* transition state of the first step in aqueous-phase Mo-O cleavage of the MoO3 model compound MoO2(OH)-OMoO2OH by F⁻, 4 further explicit waters, etchant at 1 mol/L, a path on which the metal first binds the new group; at this point: Mo-F forms and H transfer: B3LYP-D4/C-PCM Mo–O_LG distance (LG: leaving group) 1.864 Å, unsigned wavenumber of the imaginary mode 94 cm⁻¹, bond-forming Mo–F distance 2.914 Å, ∠(forming bond, bond to LG) 73 degrees
* cubic BAs [F-43m], interstitial Pd atom: DFT-r2SCAN net atomic charge of Pd from Bader analysis, defect charge state 0 -0.18 e
* a-In–Ga–Zn–O with cation ratio In:Ga:Zn = 2:3:1, Ga atom (with a share of the trapped electrons; neighbours O at 1.89, 1.91 and 1.96 Å; nearest metal Ga at 2.49 Å; 2.65 Å from the defect) at interstitial H (charge -1; as a hydroxyl; nearest metals In at 2.3 Å, Ga at 2.5 Å, Ga at 2.6 Å, Ga at 2.7 Å and Zn at 3.0 Å): DFT-r2SCAN (remark: a learned potential made the glass; metals trap two of the electrons, and in HSE06 such forms are almost never as stable as charge +1; includes a lasting rearrangement of the glass) number of s electrons gained within the atom's sphere on introducing the defect 0.10
* OH adsorbed on GaN(10-10), with one OH on each top Ga and one H on each top N, coverage 1.01 per nm², intact: r2SCAN+rVV10 (remark: at best metastable, as a reacted form is lower in r2SCAN+rVV10) shortest hydrogen bond (O-H···O), adsorbate H to acceptor 1.73 Å, maximum adsorption-induced O–H bond length change 0.021 Å
* (2×2)-O/Ru(0001) (0.25 ML, hcp hollow), C atom (bonded to F, and to 3 Ru of the surface) of intact adsorbed CF, coverage 0.99 per nm²: r2SCAN+rVV10 (remark: at best metastable, as a reacted form is lower) d_C-F 1.32 Å, C–Ru(surf) bond length 2.00 Å, height above the topmost non-hydrogen atom of the adsorbate-free surface 0.1 Å
* α-cristobalite SiO2(101) surface with 4.9 single silanol groups per nm², band of the antisymmetric C-H stretch of CH3 bonded to Si (4 modes per cell) at the reacting site after the step O-H* + SiMe3(OMe) → O-SiMe2(OMe)* + CH4, 1.6 nm² cell: DFT-PBEsol (remark: the product may have lower forms) average length of the bonds undergoing the stretching vibration 1.103 Å
* rock salt-type GaN:Be,Hf (4.17% Be, 4.17% Hf, relative to all cations), stress-free, one quasi-random Ga44Be2Hf2N48 cell: r2SCAN+rVV10 (remark: not checked against measurements) lattice parameter a 4.228 Å
* a-In–Ga–Zn–O with cation ratio In:Ga:Zn = 2:1:3, O atom (neighbours Zn at 1.91 Å (which has 4 O), Zn at 1.91 Å (4 O), In at 2.02 Å (5 O)), defect-free, quenched sample 5, 1 eV broadening, energy scale calibrated to ZnO's measured peak: LAK with a full core hole on r2SCAN geometries (remark: not checked against measurements; a learned potential made the glass) peak absorption cross section at the oxygen K edge (1st peak out of 3) 0.95 Mb, O K-edge absorption cross section at the 2nd of 3 peaks 0.86 Mb, O K-edge NEXAFS cross section at the 3rd of 3 maxima 0.46 Mb
* Si, interstitial C atom complexed with an interstitial N atom, net spin 1 μB at charge 0 and 0 μB at charge -1: r2SCAN + one-dimensional multiphonon theory with HSE06 coupling (remark: from an extrapolated curve; other routes probably dominate; such values missed their lab check badly, and real capture can be far faster) direct multiphonon-emission cross section for valence-band hole capture at 300 K, q = -1 3.1e-22 cm²
* the reaction SiBr3* → SiBr2* + Br* on Sc/Si-terminated ScSi(010) (axes c < a < b): rev-vdW-DF2 (remark: not checked against measurements) reaction energy with each species adsorbed separately -1.36 eV
* an interstitial O2 molecule in amorphous In-Ga-Zn oxide (In:Ga:Zn = 2:1:2), at a site beside a void where it rests at charge 0 as a triplet O2 molecule, with O bonded to no metal, and O bonded to no metal, Fermi level at the conduction band minimum, against O2 gas: DFT-HSE06 (remark: a learned potential made the glass; not checked against measurements, and a related check on crystals missed; without dispersion; one site in one model) E_form, charge state -1 0.92 eV, E_form, charge state -2 -0.10 eV
* near-interfacial oxygen vacancy in the Si2N2O/Si(001) system, 1.9 Å into the amorphous Si2N2O from interface 1, at a site bonded to 2 Si: DFT-HSE06 (remark: one site in one model; shallow levels aren't counted) charge state stable for all Fermi levels in the Si band gap 0.00 e
* bond-breaking step that turns adsorbed CH3NH2 into adsorbed CH3NH plus hydrogen adatom on Si/Ti-terminated Ti5Si3(0001): optB88-vdW//rev-vdW-DF2 (remark: the same calculation in rev-vdW-DF2 missed its lab check; the program warned about an electronic state) E_TS − E_IS, with the adsorbed reactant as initial state 0.75 eV, apparent activation energy relative to the gas-phase reactant -0.69 eV
* MgO, Ga at the Mg position complexed with a Mg vacancy, charge 0, spin 1/2, about Cs symmetry, nucleus: O with 6 Mg at 2.08 to 2.15 Å, 2.95 Å from the atom with the most spin: r2SCAN on HSE06 geometries (remark: HSE06, which gave the structure, may spread the hole too far) ¹⁷O nuclear quadrupole coupling e²Qq/h -0.59 MHz, atomic spin population (Voronoi partitioning) 0.026 electrons
* monoclinic HfO2, Nb at the Hf position complexed with an O vacancy, charge +1, on the O site with 4 Hf at 2.14 to 2.25 Å: DFT-r2SCAN (remark: the vacancy's electrons may be shared out unevenly) O Bader charge (one atom, 2.0 Å from the defect center) -1.28 e, O Bader charge (one atom, 2.1 Å from the defect center) -1.34 e, O Bader charge (one atom, 2.2 Å from the defect center) -1.35 e, O Bader charge (one atom, 2.4 Å from the defect center) -1.23 e, mean Bader charge on 2 Hf atoms at 2.7 Å from the defect centre 2.52 e, O Bader charge (one atom, 2.7 Å from the defect center) -1.32 e
* bare (110)-oriented Mo, band of the skeletal bend at CH bonded to two C and two Mo (mixed with the bend of CH bonded to two C and two Mo; the higher in wavenumber of 2 such; one mode per cell) at the reacting site before the step C5H5* + H* → CpH (earlier: CpH dissociates at a bond to H), 1.1 nm² cell: rev-vdW-DF2 (remark: such values missed their lab check in r2SCAN+rVV10) harmonic wavenumber 702 cm⁻¹
* AlSc [Pm-3m], In dissolved, rich limits set by the pure elements or spontaneous vacancies, ignoring other compounds: DFT-r2SCAN (remark: this method missed its lab check; this route is in doubt) equilibrium activation energy Q for diffusion via Sc vacancies in the Sc-rich limit, measured from its lowest-energy site 4.81 eV, Sc-rich equilibrium activation enthalpy of diffusion via V_Al, with its most stable site as the zero of energy 3.12 eV, Al-rich equilibrium activation enthalpy of diffusion via V_Sc, with its most stable site as the zero of energy 1.85 eV, equilibrium activation energy Q for diffusion via Al vacancies in the Al-rich limit, measured from its lowest-energy site 4.11 eV
* reaction Al(C2H5)* → Al* + C2H5* on Al-terminated Al3Ti(110) precovered with 10.7 C per nm², 1.4 nm² cell: harmonic transition-state theory on r2SCAN+rVV10//rev-vdW-DF2 (remark: the same calculation in rev-vdW-DF2 missed its lab check on clean surfaces' barriers; the surface itself rearranges; the layer rearranges into a lower form than its reference; the layer has a lower arrangement that the search missed; may include a further rebuilding of the surface) log₁₀(k_−1/s⁻¹), reverse step, per site with θ = 1 for each reacting adsorbate, T = 300 °C 3.8
* added Co atom in a-Al2SiO5, charge 0, mean over cells: HSE06 on r2SCAN geometries (remark: not checked against measurements; a learned potential made the glass; an electronic state is unsure) effective migration barrier over 10 Å, measured from the lowest site 1.56 eV
* one H atom on free-standing graphene with a V2 defect, at the transition state for passing through: r2SCAN+rVV10 perpendicular distance to the sheet mid-plane 1.17 Å, Bader charge on H 0.09 e, on-site magnetic moment of H within the PAW radius 0.02 μ_B, distance from the guest H to the nearest C atom in the sheet 1.09 Å, max. atomic displacement (sheet) 0.42 Å, distortion energy of the sheet 0.97 eV
* amorphous gallium zinc oxide with an atomic Ga:Zn ratio of 5:1, Ga atom (bonded to 4 O; 2.46 Å from the defect) at interstitial H (charge -1; as a hydroxyl; nearest metals Ga at 2.5 Å, Ga at 2.8 Å, Ga at 2.8 Å, Ga at 2.8 Å and Zn at 3.2 Å): LAK on r2SCAN geometries (remark: such values missed their lab check; a learned potential made the glass; metals trap two of the electrons) C_Q (e²qQ/h) of ⁷¹Ga -22.5 MHz
* adsorbate-free β-phase Mo2N(001), ordered monolayer of the carboxylic acid C5H10O2 (R-COOH → RCOO* + ½ H2, R = butyl): r2SCAN+rVV10 on rev-vdW-DF2 geometries (remark: not checked against measurements; r2SCAN+rVV10's magnetism here may be an artefact; the uncoated surface has a lower, rebuilt form; a small difference, which magnifies errors) incremental reaction energy per added molecule (3.69 → 5.54 nm⁻², negative if exothermic) -2.8 eV
* added Ir atom in a-Y2Si2O7, charge +2, Fermi level at mid-gap, mean over cells' lowest sites: DD-PBE0 on r2SCAN geometries (remark: not checked against measurements; a learned potential made the glass; the glass settled further in some cells) solution energy relative to a free Ir atom -3.21 eV
* the aqueous oxidation of the Ge-Ge bond of GeH(GeH3)2-GeH3 (a cluster model of germanium) by H2O2 with HF, 3 further explicit waters, etchant at 1 mol/L, its parts already together, one-step oxidation: r2SCAN-D4/SMD//B3LYP-D4 (remark: this method missed its lab check; B3LYP-D4 and ωB97M-V disagree, so the saddle may be misplaced; ωB97M-V's barriers for Ge and SiGe are far above those from measured etch rates) Gibbs free energy of activation ΔG‡ at 25 °C for the greatest climb from the reactants or any previously reached minimum 96.7 kJ mol⁻¹, log10(k_Eyring/s⁻¹) per bond at 25 °C with 1 mol/L pre-associated etchant -4.1